Simulation summary

Task: estimate the HISS result for a (001)-oriented surface of gamma-manganese(IV) oxide (C2/m) (film 6.0 angstroms in thickness) (remark: not the ground state).
Answer: total magnetic moment per atom 1.0 Bohr magnetons per atom

Task: estimate the DFT (LDA) result for a Sc dopant on an Y site ($\mathrm{Sc_{Y}}$) in SrYCuS$_3$ (Cmcm) (1 of 6 replaced).
Answer: calculated maximum bandgap in the neighbourhood of the Fermi energy 1.096 eV and calculated energy separation between the highest filled and lowest empty states 1.096 eV

Q: What does DFT-HSE06 give for Zn6S3Se2Te (Cm)?
A: The calculated maximum bandgap in the neighbourhood of the Fermi energy is 2.056 eV and the calculated energy separation between the highest filled and lowest empty states is 2.056 eV.

Task: estimate the DFT-HSE06 result for a Zn dopant on a Cd site ($\mathrm{Zn_{Cd}}$) (site 4 of 4) in Cd$_2$HgS$_3$ (Cm) (1 of 12 replaced).
Answer: calculated maximum bandgap in the neighbourhood of the Fermi energy 1.488 eV and calculated energy separation between the highest filled and lowest empty states 1.488 eV

Task: estimate the r2SCAN+SOC result for a (11$\bar{2}$0)-oriented surface of Hf$_2$InN (R3m) (film 4.8 angstroms in thickness) (remark: doubtful: it includes the strain energy of another functional's geometry).
Answer: surface energy σ 1.8 J/m²

Task: estimate the optPBE-vdW result for P substituting for Se in PtPdTe2Se2 (P21/c) (1 in 8) (remark: doubtful: it includes the strain energy of another functional's geometry).
Answer: substitutional energy 0.2 eV

Q: What does DFT-HSE06 give for a (001)-oriented surface of YNiIn$_2$ (Cmcm) (film 7.3 angstroms in thickness)?
A: The DOS within ~0.2 eV of E$_F$ is 0.632 states/eV per atom.

Task: estimate the mTASK result for a (001)-oriented surface of FeAlGe (P4/nmm) (film 10.9 angstroms in thickness).
Answer: work function Φ 3.5 eV